Calculated properties

## SiMe3F adsorbed on α-quartz SiO2(0001) with 9.7 geminal silanols per nm², undissociated, 0.70 molecules/nm²
r2SCAN+rVV10 results
net charge of the adsorbed species by Bader partitioning: 0.00 e
ΔE_vac on adsorption: -0.47 eV

## SiH2_ads on rhodium (111)
rev-vdW-DF2 results
remark: a bond is so stretched that an adsorbate may be little more than its pieces; some starts fell apart, so it may be short-lived
net charge of the adsorbed species by Bader analysis: 0.58 e
Δφ on adsorption at 1.01 nm² per adsorbate: -0.17 eV
largest harmonic frequency of the adsorbed species: 1722 cm-1

## WF6 on p(2×2)-O/Ru(0001), 0.25 ML O in hcp hollows, undissociated, 0.99 molecules/nm²
r2SCAN+rVV10 results
remark: partly dissociated, with a bond stretched by over 18%; a bond of the surface opens
net charge of the adsorbed species by Bader partitioning: -0.40 e
Φ(with adsorbate) − Φ(without adsorbate): 1.47 eV

## CNH2_ads on molybdenum (111)
rev-vdW-DF2 results
net charge of the adsorbed species by Bader analysis: -0.94 e
Δφ on adsorption at 1.2 nm² per adsorbate: -0.40 eV
largest harmonic frequency of the adsorbed species: 3393 cm-1

## Ir(CH2CHCH)(CO)3 adsorbed on Ir(211)
rev-vdW-DF2 results
remark: some starts fell apart, so it may be short-lived
net charge of the adsorbed species by Bader analysis: -0.31 e
Δφ on adsorption at 1.82 nm² per adsorbate: -0.13 eV
largest harmonic frequency of the adsorbed species: 3126 cm-1

## BuPO3H2 adsorbed on bare TiN(100), undissociated, 0.56 molecules/nm²
r2SCAN+rVV10 results
remark: at best metastable, as a reacted form is lower in r2SCAN+rVV10
net charge of the adsorbed species by Bader partitioning: -0.03 e
Φ(with adsorbate) − Φ(without adsorbate): 0.06 eV

## atomic Cl adsorbed on GaN(0001), with three F for every four top Ga atoms, coverage 0.95 per nm²
r2SCAN+rVV10 results
remark: a self-trapped state could be lower; the gap nearly closes, so it's sensitive to the cell and method; the slab has an unscreened polarization field; a bond of the surface opens
net charge of the adsorbed species by Bader partitioning: -0.58 e
ΔE_vac on adsorption: -0.41 eV
adsorbate magnetic moment, Hirshfeld spin analysis, magnitude: 0.00 μB

## COOH(ads) on PtSi(011) (b < a < c setting) with outermost Si layer
rev-vdW-DF2 results
net charge of the adsorbed species by Bader analysis: -0.68 e
Δφ on adsorption at 1.58 nm² per adsorbate: -0.11 eV
largest harmonic frequency of the adsorbed species: 3520 cm-1